PBE+D3 gives trigonal NbLiO3 (remark: of the electrons alone, at long wavelengths) an index of refraction (n) of 2.31 and a linear birefringence of 0.0522. When it is measured, the refractive index is 2.2 (at 1060 nm, 298 K) and the size of the birefringence is 0.0919 (single crystal, at 600 nm).

PBEsol+U gives BaEr2CuO5 (space group Pnma) (on the r2SCAN structure) (remark: on the structure from r²SCAN, of the electrons alone, at long wavelengths) an index of refraction (n) of 2.27 and a linear birefringence of 0.173.

r²SCAN0 predicts that Ti4BaO9 (space group Pmmn) (remark: of the electrons alone, at long wavelengths) has an index of refraction (n) of 2.12 and a linear birefringence of 0.0586. In the lab, it shows a refractive index of 2.41 (orthorhombic, at 589 nm, middle principal value).

revPBE gives Al5Y3O12 garnet (remark: of the electrons alone, at long wavelengths) an index of refraction (n) of 1.90 and a linear birefringence of 0.000. Experimentally, it has a refractive index of 1.83 (garnet, single crystal, at 589 nm, synthetic crystal).

HSEsol predicts that Nb2MnO6 (space group Pbcn) (remark: of the electrons alone, at long wavelengths) has an index of refraction (n) of 2.21 and a linear birefringence of 0.0994.

PBE0 predicts that TbPO4 (space group I41/amd) (remark: of the electrons alone, at long wavelengths) has an index of refraction (n) of 1.74 and a linear birefringence of 0.0990. As measured, it has a refractive index of 1.677 (at 589 nm, in the basal plane).

GGA-PBEsol predicts that fluorite-type SrCl2 (space group Fm-3m) (remark: of the electrons alone, at long wavelengths) has an index of refraction (n) of 1.74 and a linear birefringence of 0.000. When SrCl2 (Fm-3m) is measured, the refractive index is 1.65 (at 589 nm).

r²SCAN+rVV10 with independent particles and HSE06's gap, at long wavelengths gives rock-salt CaSe (space group Fm-3m) (on the r2SCAN+rVV10 structure) an index of refraction (n) of 2.24 and a linear birefringence of 0.000. In the lab, it shows a refractive index of 2.274 (B1, at 589 nm).

LDA gives scheelite SrWO4 (space group I41/a) (remark: of the electrons alone, at long wavelengths) an index of refraction (n) of 1.94 and a linear birefringence of 0.0186. As measured, it has a refractive index of 1.8765 (scheelite, single crystal, at 808 nm, in the basal plane, minimum deviation prism).

B3LYP gives cubic MoNa2O4 (remark: of the electrons alone, at long wavelengths) an index of refraction (n) of 1.64 and a linear birefringence of 0.000. In the lab, MoNa2O4 (Fd-3m) shows a refractive index of 1.714.

B3LYP predicts that α-Mo3Bi2O12 (remark: of the electrons alone, at long wavelengths) has an index of refraction (n) of 2.08 and a linear birefringence of 0.142.

LDA predicts that Ti5Sr2Ba3O15 (space group C2/m) (remark: of the electrons alone, at long wavelengths) has an index of refraction (n) of 2.56 and a linear birefringence of 0.00291. As measured, Ba0.6Sr0.4TiO3 (alloy, Pm-3m) has a refractive index of 2.2 (film, at 790 nm).